Simulation summary

GeF3-OSi(OH)3 + OH⁻ reaction in water (Ge–O bond breaking, Ge silicate cluster model), 3 additional explicit water molecules, 1 M etchant, associative mechanism
functional: r2SCAN-D4/SMD//B3LYP-D4
remark: this method missed its lab check; the change with temperature is unreliable
log10 of the reaction rate per bond in 1/s from the Eyring equation at 80 °C with 1 M etchant: 8.1

H2F3⁻-induced splitting of the Si–O bond in the borosilicate glass model Si(OH)3-OB(OH)2 under aqueous conditions, 3 additional explicit water molecules, 1 M etchant, associative mechanism
functional: r2SCAN-D4/SMD//B3LYP-D4
remark: this method missed its lab check; the change with temperature is unreliable
log10 of the reaction rate per bond in 1/s from the Eyring equation at 80 °C with 1 M etchant: 6.6

aqueous Si-Ge scission with F⁻ as the etching species (Si(GeH3)(SiH3)(OH)-GeH3 cluster for SiGe), 3 additional explicit water molecules, 1 M etchant, associative mechanism
functional: LC-ωPBE-D3(BJ)/SMD//B3LYP-D4
remark: this method missed its lab check; the change with temperature is unreliable; ωB97M-V's barriers for Ge and SiGe are far above those from measured etch rates
log10 of the reaction rate per bond in 1/s from the Eyring equation at 80 °C with 1 M etchant: 0.7

rupture of the Si–N linkage of Si(NH2)3–NHSi(OH)3 (a molecular model of silicon nitride) by HF and H3O⁺ acting together in water, 3 extra explicit H2O, [preassociated etchant] = 1 M, associative mechanism
functional: PBE0-D3(BJ)/SMD//B3LYP-D4
remark: this method missed its lab check; the change with temperature is unreliable; probably overstates the barrier, as another protonated group would leave first; ωB97M-V's Si-N barriers are far below those from measured etch rates
base-10 logarithm of the per-bond Eyring rate in s⁻¹ at 80 °C and a pre-associated etchant concentration of 1 mol L⁻¹: 5.0

aqueous-phase rupture of the Si–O linkage by the OH⁻ ion in a silylated oxide or low-permittivity film modeled as the cluster Si(OH)3-OSi(CH3)3, 3 additional explicit water molecules, 1 M etchant, associative mechanism
functional: PBE0-D3(BJ)/SMD//B3LYP-D4
remark: this method missed its lab check; the change with temperature is unreliable
log10 of the reaction rate per bond in 1/s from the Eyring equation at 80 °C with 1 M etchant: 4.0

the aqueous cleavage of the Si-H bond of Si(OH)3-H by OH⁻ with N(CH3)4⁺, 3 further explicit waters, etchant at 1 mol/L, its parts already together, associative path
functional: r2SCAN-D4/SMD//B3LYP-D4
remark: this method missed its lab check; the change with temperature is unreliable; B3LYP-D4 and ωB97M-V disagree, so the saddle may be misplaced
base-10 logarithm of the per-bond Eyring rate in s⁻¹ at 80 °C and a pre-associated etchant concentration of 1 mol L⁻¹: 4.7

wet-etch step in which aqueous OH⁻ breaks the Si-O bond of SiH3-OSiH3 (a cluster representing HSQ), 3 additional explicit water molecules, 1 M etchant, associative mechanism
functional: LC-ωPBE-D3(BJ)/SMD//B3LYP-D4
remark: this method missed its lab check; the change with temperature is unreliable
log10 of the reaction rate per bond in 1/s from the Eyring equation at 80 °C with 1 M etchant: 6.4

the aqueous cleavage of the Zn-O bond of Zn(OH)(H2O)2-OSn(OH)3 (a cluster model of an oxide of In, Ga, Zn or Sn, such as IGZO or ITO) by H2O2 (keeping its O-O bond), 3 further explicit waters, etchant at 1 mol/L, a path on which the metal first binds the new group
functional: r2SCAN-D4/SMD//B3LYP-D4
remark: this method missed its lab check; the change with temperature is unreliable; the metal has fewer neighbors than in many solids, so may react far more easily than its film; the metal may hold too few waters; ωB97M-V's barriers on metals are below measured ones; forms with a further bridge, which can be much lower, were left out
log10 of the reaction rate per bond in 1/s from the Eyring equation at 80 °C with 1 M etchant: 7.5

the aqueous cleavage of the Si-C bond of SiF3-CH2SiH3 (a cluster model of SiC or SiCO) by NH2O⁻, 3 further explicit waters, etchant at 1 mol/L, associative path
functional: LC-ωPBE-D3(BJ)/SMD//B3LYP-D4
remark: this method missed its lab check; the change with temperature is unreliable
log10 of the reaction rate per bond in 1/s from the Eyring equation at 80 °C with 1 M etchant: -7.2

reaction of Al(OH)F(H2O)–NHAl(OH)2(H2O) (model compound for AlN) with HF and the H3O⁺ ion that cleaves the Al–N linkage in water, with 3 extra waters treated explicitly, 1 mol L⁻¹ preassembled etchant, metal first coordinates the incoming group
functional: r2SCAN-D4/SMD//B3LYP-D4
remark: this method missed its lab check; the change with temperature is unreliable; the metal has fewer neighbors than in many solids, so may react far more easily than its film; the metal may hold too few waters; ωB97M-V's barriers on metals are below measured ones; forms with a further bridge, which can be much lower, were left out
base-10 logarithm of the per-bond Eyring rate in s⁻¹ at 80 °C and a pre-associated etchant concentration of 1 mol L⁻¹: 4.8

attack by H2O2, with retention of its O–O bond, that ruptures the Sn–O bond of a SnF3-OSn(OH)3 cluster representing SnO2 in aqueous medium, 3 additional explicit H₂O, etchant at 1 mol L⁻¹, path starting with binding of the new group at the metal center
functional: r2SCAN-D4/SMD//B3LYP-D4
remark: this method missed its lab check; the change with temperature is unreliable; the metal has fewer neighbors than in many solids, so may react far more easily than its film; the metal may hold too few waters; ωB97M-V's barriers on metals are below measured ones; forms with a further bridge, which can be much lower, were left out
log10 of the reaction rate per bond in 1/s from the Eyring equation at 80 °C with 1 M etchant: 4.1

the aqueous cleavage of the Si-O bond of Si(OH)F2-OSi(OH)3 (a cluster model of SiO2) by HF with HCl, 3 further explicit waters, etchant at 1 mol/L, its parts already together, associative path
functional: PBE0-D3(BJ)/SMD//B3LYP-D4
remark: this method missed its lab check; the change with temperature is unreliable
base-10 logarithm of the per-bond Eyring rate in s⁻¹ at 80 °C and a pre-associated etchant concentration of 1 mol L⁻¹: 5.7

breaking of the silicon-silicon bond in Si(SiH3)(OH)2-SiH3 (a molecular model of silicon) by the F⁻ ion in water, 6 additional explicit water molecules, 1 M etchant, associative mechanism
functional: PBE0-D3(BJ)/SMD//B3LYP-D4
remark: this method missed its lab check; the change with temperature is unreliable
log10 of the reaction rate per bond in 1/s from the Eyring equation at 80 °C with 1 M etchant: 5.5

rupture of the Ge–H bond in GeH3-H by hydrolysis in aqueous medium with NH3 as promoter, 3 additional explicit water molecules, 1 M etchant, direct pathway without adduct formation
functional: r2SCAN-D4/SMD//B3LYP-D4
remark: this method missed its lab check; the change with temperature is unreliable; ωB97M-V's barriers for Ge and SiGe are far above those from measured etch rates
log10 of the reaction rate per bond in 1/s from the Eyring equation at 80 °C with 1 M etchant: -7.2

breaking of the Ga-As bond in a cluster model of GaAs, Ga(OH)2(H2O)-AsH2, on reaction with HCl in the aqueous phase, with 3 extra waters treated explicitly, 1 mol L⁻¹ preassembled etchant, metal first coordinates the incoming group
functional: r2SCAN-D4/SMD//B3LYP-D4
remark: this method missed its lab check; the change with temperature is unreliable; the metal has fewer neighbors than in many solids, so may react far more easily than its film; the metal may hold too few waters; ωB97M-V's barriers on metals are below measured ones
base-10 logarithm of the per-bond Eyring rate in s⁻¹ at 80 °C and a pre-associated etchant concentration of 1 mol L⁻¹: 2.6

Si–Si hydrolysis of SiH(SiH3)F-SiH3 (silicon cluster model, aqueous, H3PO4-assisted), 3 additional explicit water molecules, 1 M etchant, associative mechanism
functional: r2SCAN-D4/SMD//B3LYP-D4
remark: this method missed its lab check; the change with temperature is unreliable
log10 of the reaction rate per bond in 1/s from the Eyring equation at 80 °C with 1 M etchant: -3.4
log10 of the reaction rate per bond in 1/s from the Eyring equation at 160 °C with 1 M etchant: -2.2

Hf-O bond-breaking reaction in wet etching of Hf silicate by aqueous HCl (cluster model Hf(OH)3-OSi(OH)3), with 3 extra waters treated explicitly, 1 mol L⁻¹ preassembled etchant, metal first coordinates the incoming group
functional: ωB97M-V/SMD//B3LYP-D4
remark: this method missed its lab check; the metal has fewer neighbors than in many solids, so may react far more easily than its film; the metal may hold too few waters; ωB97M-V's barriers on metals are below measured ones; forms with a further bridge, which can be much lower, were left out
base-10 logarithm of the per-bond Eyring rate in s⁻¹ at 25 °C and a pre-associated etchant concentration of 1 mol L⁻¹: 0.8

the aqueous cleavage of the Si-O bond of Si(OH)3-OB(OH)3⁻ (a cluster model of borosilicate glass) by H2PO4⁻, 3 further explicit waters, etchant at 1 mol/L, associative path
functional: PBE0-D3(BJ)/SMD//B3LYP-D4
remark: this method missed its lab check; the change with temperature is unreliable; continuum solvation is poor at so high a charge
log10 of the reaction rate per bond in 1/s from the Eyring equation at 80 °C with 1 M etchant: 4.6
log10 of the reaction rate per bond in 1/s from the Eyring equation at 160 °C with 1 M etchant: 4.1

In(OH)2(H2O)–PH2 + H3O⁺(aq) (In–P acid hydrolysis, InP cluster model), no additional explicit waters, 1 M etchant, hydrolysis path
functional: DLPNO-CCSD(T)/CBS//B3LYP-D4 plus ωB97M-V/SMD solvation
remark: this method missed its lab check; the change with temperature is unreliable; the metal has fewer neighbors than in many solids, so may react far more easily than its film; the metal may hold too few waters; with so few waters the barrier may be far off; ωB97M-V's barriers on metals are below measured ones
log10 of the reaction rate per bond in 1/s from the Eyring equation at 80 °C with 1 M etchant: -4.8
log10 of the reaction rate per bond in 1/s from the Eyring equation at 160 °C with 1 M etchant: -1.7

aqueous cleavage of the Si-F bond of Si(OSiH3)3-F (a cluster model of fluorinated SiO2) by OH⁻, 3 additional explicit water molecules, 1 M etchant, associative mechanism
functional: ωB97M-V/C-PCM//B3LYP-D4
remark: this method missed its lab check; the change with temperature is unreliable; rough, as its top isn't a saddle
log10 of the reaction rate per bond in 1/s from the Eyring equation at 80 °C with 1 M etchant: 5.2

Si–H bond breaking in the silicon cluster model Si(SiH3)2(OH)–H by the HF2⁻ anion and NH4⁺ cation in aqueous solution, 3 extra explicit H2O, [preassociated etchant] = 1 M, associative mechanism
functional: PBE0-D3(BJ)/SMD//B3LYP-D4
remark: this method missed its lab check; the change with temperature is unreliable
base-10 logarithm of the per-bond Eyring rate in s⁻¹ at 80 °C and a pre-associated etchant concentration of 1 mol L⁻¹: 2.2

the aqueous cleavage of the Y-O bond of Y(OH)2(H2O)-OY(OH)2(H2O) (a cluster model of Y2O3) by water, 3 further explicit waters, in pure water, hydrolysis
functional: LC-ωPBE-D3(BJ)/SMD//B3LYP-D4
remark: this method missed its lab check; the change with temperature is unreliable; the metal has fewer neighbors than in many solids, so may react far more easily than its film; the metal may hold too few waters; ωB97M-V's barriers on metals are below measured ones; forms with a further bridge, which can be much lower, were left out
log₁₀(k_TST/s⁻¹) per bond (pure H₂O, 80 °C): 7.2
log₁₀(k_TST/s⁻¹) per bond (pure H₂O, 160 °C): 8.0

breaking of the Si-O bond in a cluster model of SiO2, Si(OH)F2-OSiH3, on reaction with H3PO4 in the aqueous phase, no extra explicit H2O, [etchant] = 1 M, associative mechanism
functional: DLPNO-CCSD(T)/CBS//B3LYP-D4 plus ωB97M-V/SMD solvation
remark: this method missed its lab check; the change with temperature is unreliable
log10 of the reaction rate per bond in 1/s from the Eyring equation at 80 °C with 1 M etchant: 2.1
log10 of the reaction rate per bond in 1/s from the Eyring equation at 160 °C with 1 M etchant: 2.4

aqueous-phase Si–H scission of SiF3-H by the NH2O⁻ ion, 3 additional explicit water molecules, 1 M etchant, associative mechanism
functional: r2SCAN-D4/SMD//B3LYP-D4
remark: this method missed its lab check; the change with temperature is unreliable
log10 of the reaction rate per bond in 1/s from the Eyring equation at 80 °C with 1 M etchant: 6.1